formula; case; functional; remark; result
TiN(111) with θ(O) = 1 at the next N sites and θ(H) = 1/3 on top of the O; reaction pyridine → C5H4N* + H* (by C-H scission), 0.93 nm² cell; rev-vdW-DF2//r2SCAN+rVV10; not checked against measurements; reaction energy with the products still adsorbed, referenced to the separated reactants 0.93 eV
surface reaction CH3F_ads → CH3_ads + F_ads on single-crystal Mo(110); -; rev-vdW-DF2; not checked against measurements; ΔE_rxn (species adsorbed separately) -2.29 eV
CH* dissociation to C* and H* on RuAl(100) terminated by Al; -; RPBE//rev-vdW-DF2; not checked against measurements; ΔE_rxn (species adsorbed separately) 0.43 eV
bare Si(001)-2×1 surface; "reaction SiH2I2(g) → SiH2I* + I* (dissociative adsorption; the two halves go to neighbouring atoms of two dimers in one row) at whichever two nearby dimer atoms give the lowest path (bare Si and bare Si), 2.36 nm² cell"; RPBE//r2SCAN+rVV10; "not checked against measurements; a state with two lone dangling bonds may have a lower, spin-polarized form"; reaction energy relative to the separated reactants -1.65 eV
amorphous SiO2 with 4.1 OH per nm²; "reaction EtSH → SEt* + H* (by S-H scission, opening one of the surface's Si-O bonds; EtSH = ethanethiol), 1.45 nm² cell"; r2SCAN+rVV10; "not checked against measurements; one patch of a glass that a learned potential made; the slab has a lower form"; reaction energy with the products still adsorbed, referenced to the separated reactants -0.04 eV
the reaction Ni(tmeda)Cl2* + AlH3* → Ni(tmeda)Cl* + AlH3Cl* on Al/Ni-terminated NiAl(110); tmeda: tetramethylethylenediamine; rev-vdW-DF2; this method puts whole depositions too far uphill; ΔE_rxn (species adsorbed separately) -1.54 eV
bare Cu(111); "reaction [C2H5O]* + Hf(OtBu)4 → OtBu* + [C2H5O]Hf(OtBu)3 (Hf(OtBu)4 = tetrakis(tert-butoxo)hafnium) at a full inhibitor layer of ethanol (bound by EtOH → C2H5O* + ½ H2; 4.7 per nm²), less one molecule per cell,, 1.48 nm² cell"; rev-vdW-DF2//r2SCAN+rVV10; not checked against measurements; "reaction energy with the products still adsorbed, referenced to the separated reactants -0.74 eV; E(separated products) − E(separated reactants) 0.12 eV"
reaction Ta(NH3)Cp(CO)2* → TaCp(CO)2* + NH3* on N-terminated ε-TaN(10-11); -; optB88-vdW//rev-vdW-DF2; "this method puts whole depositions too far uphill; a bond is so stretched that an adsorbate may be little more than its pieces; a pose with a barely broken bond is lower"; ΔE_rxn (species adsorbed separately) -0.89 eV
reaction Ti(CH3CH(CH3)O)* → Ti(CH3C(CH3)O)* + H* on Al-terminated γ-TiAl(110); -; optB88-vdW//rev-vdW-DF2; this method puts whole depositions too far uphill; ΔE_rxn (species adsorbed separately) 0.05 eV
the reaction cyclo[CCHCHCHCH]* → cyclo[CCCHCHCH]* + H* on Si-terminated NbSi2(10-12); -; r2SCAN+rVV10//rev-vdW-DF2; "not checked against measurements; the surface itself rearranges"; ΔE_rxn (species adsorbed separately) -0.51 eV
dissociation of SiHN(C(CH3)(NCH3))(CH3)* into Me-amd* and SiH* on Ir(111); Me-amd: N,N'-dimethylacetamidinate; RPBE//rev-vdW-DF2; not checked against measurements; ΔE_rxn (species adsorbed separately) -0.41 eV
the reaction CH3CHCH2* → CH2CHCH2* + H* on Ni(111); -; RPBE//rev-vdW-DF2; not checked against measurements; ΔE_rxn (species adsorbed separately) 0.08 eV
splitting of Ru(C2H5)(CO)2* into co-products Ru(CO)2* and C2H5* on the (0001) face of ruthenium; -; rev-vdW-DF2; this method puts whole depositions too far uphill; ΔE_rxn (species adsorbed separately) -0.02 eV
surface reaction BN_ads → B_ads + N_ads on the Si termination of IrSi(011) (cell parameters b < a < c); -; RPBE//rev-vdW-DF2; not checked against measurements; ΔE_rxn (species adsorbed separately) 2.16 eV
otherwise H-covered 4H-SiC(000-1) with bilayer steps; "reaction SiH3* + H* → SiH2* + H2(g) (elimination from an adsorbed fragment; the group's H leaves with the other site's H) at two neighbouring atoms of a step's edge (Si-SiH3 and Si-H), 2.62 nm² cell"; r2SCAN+rVV10; not checked against measurements; "reaction energy to the separated products 1.49 eV; energy of reaction to the adsorbed products (desorption not included) 1.44 eV; energy needed to release the adsorbed product into the gas phase 0.05 eV"
reaction Ni(EtCp)* → Ni* + (EtCp)* on Si-terminated NiSi2(111); -; optB88-vdW//rev-vdW-DF2; this method puts whole depositions too far uphill; ΔE_rxn (species adsorbed separately) 0.27 eV
NiSi(010) surface step COH(ad) → CO(ad) + H(ad) (Ni/Si-terminated, cell edges b < a < c); -; r2SCAN+rVV10//rev-vdW-DF2; not checked against measurements; ΔE_rxn (species adsorbed separately) -0.77 eV
hydrogen-passivated silicon (001) surface with 2×1 periodicity; reaction H* + H* → H2(g) (recombinative desorption) at neighbouring atoms of two dimers in one row (Si-H and Sn-H), 2.36 nm² cell; r2SCAN+rVV10; not checked against measurements; "reaction energy to the separated products 1.69 eV; energy of reaction to the adsorbed products (desorption not included) 1.61 eV; energy needed to release the adsorbed product into the gas phase 0.08 eV"
the reaction OH* → H* + O* on Rh(111) precovered with 7.9 O per nm²; 1.01 nm² cell; RPBE//rev-vdW-DF2; "not checked against measurements; the layer rearranges into a higher form than its reference, and a lower one may exist; the search may have missed a lower arrangement of the layer"; ΔE_rxn (species adsorbed separately) 0.50 eV
bare W(110); "reaction HfI4 → HfI3* + I* at a full inhibitor layer of butanethiol (bound by BuSH → C4H9* + S* + ½ H2; 2.7 per nm²), 1.48 nm² cell"; r2SCAN+rVV10; "not checked against measurements; the inhibitors move aside, over an unknown barrier"; reaction energy with the products still adsorbed, referenced to the separated reactants -1.46 eV
elementary step CHNH2* → NH2* + CH* on RhAl(110) with mixed Al/Rh termination; -; r2SCAN+rVV10//rev-vdW-DF2; not checked against measurements; ΔE_rxn (species adsorbed separately) -0.03 eV
otherwise H-saturated Ge(001)(2×1); "reaction SnH3* → SnH* + H2(g) (elimination from an adsorbed fragment; the group's H leaves with one of its own H atoms) at the two atoms of one dimer (Ge-SnH3 and Ge-H), 2.56 nm² cell"; HSE06-D3(BJ)//r2SCAN+rVV10; "not checked against measurements; the surface rearranged as it relaxed"; "reaction energy to the separated products 0.61 eV; energy of reaction to the adsorbed products (desorption not included) 0.53 eV; energy needed to release the adsorbed product into the gas phase 0.09 eV"
bare C54-TiSi2(001); "reaction HfCl4 → HfCl3* + Cl* at a full inhibitor layer of 3-hexyne (bound by hexyne → C6H9* + H*; 2.6 per nm²), 1.57 nm² cell"; rev-vdW-DF2//r2SCAN+rVV10; "not checked against measurements; other bonds change too; the slab has a lower form"; reaction energy with the products still adsorbed, referenced to the separated reactants 0.71 eV
CaMgSi2O6 in the amorphous state; reaction Mg-O + H2O → Mg-OH + H-O of one molecule with one Mg-O bond, at one 1.97 Å bond picked as typical, with the attacked Mg bonded to 6 O, and the leaving O to 1 Si, 1 Mg and 1 Ca at angles of 101° and 129° to the bond; r2SCAN+rVV10; "this method missed its lab check on reaction energies; a learned potential made the glass; other bonds change too; the search is unsure in glasses with a metal; the attacked bond doesn't fully break"; net reaction energy E_rxn (reference: molecule in vacuum and empty glass matrix, negative values favorable) 0.16 eV